First-principles data

Q: What does r2SCAN give for MoMnCo2 in Fm-3m?
A: The DOS at EF is 0.30 per eV per atom.

Task: estimate the r2SCAN shifted to the HSE06 gap result for BaCuSi2P3 in P21/m.
Answer: theoretical offset of the absorption onset above the band gap 0.95 eV, direct-transition absorption onset at α = 10 × 10⁴ cm⁻¹ 2.67 eV, coefficient of direct absorption for 589 nm light 1.1 per μm and photovoltaic efficiency limit of a 0.5 μm film from direct optical transitions 9.8 %

Task: estimate the r2SCAN+U shifted to the HSE06 gap result for BaCoO3 in Cmcm.
Answer: n∞ 2.19, high-frequency dielectric constant 4.79, refractive index n (λ = 589 nm) 2.36, long-wavelength birefringence 0.204, double refraction for 589 nm light 0.281 and direct-transition absorption onset at α = 1 × 10⁴ cm⁻¹ 2.85 eV

Task: estimate the r2SCAN result for BaLaGaO4 in P21/m.
Answer: band gap Eg neglecting spin-orbit coupling (r2SCAN) 4.24 eV

Q: What does r2SCAN give for Y3MgCu2AgIn2 in Amm2?
A: The In quadrupolar coupling constant CQ (absolute value) is 144 MHz and the frequency of the uppermost In NQR line is 23.9 MHz.

Task: estimate the r2SCAN shifted to the HSE06 gap result for Tl4PbPu3O12 in Im-3m.
Answer: coefficient of direct absorption for 589 nm light 0.00 per μm and photovoltaic efficiency limit of a 0.5 μm film from direct optical transitions 17.0 %

Q: What does r2SCAN give for ordered ZnGa0.8Al0.2 in Pmmn?
A: The DOS at EF is 0.27 per eV per atom.

Task: estimate the r2SCAN result for Zr5TiN6 in C2/m.
Answer: reflectance at a wavelength of 450 nm 64 %, reflectance at a wavelength of 550 nm 85 %, reflectance at a wavelength of 633 nm 90 % and reflectance at a wavelength of 650 nm 90 %